Simulation summary

AlCl adsorbed on Al/Ni-terminated NiAl(110) precovered with 10.7 O per nm², 0.94 nm² cell; rev-vdW-DF2; shortest Al–Ni bond length between adsorbate and surface: 2.69 Å; shortest Al_ads–Al_surf distance: 2.86 Å; aluminum–chlorine bond length in the adsorbate: 2.09 Å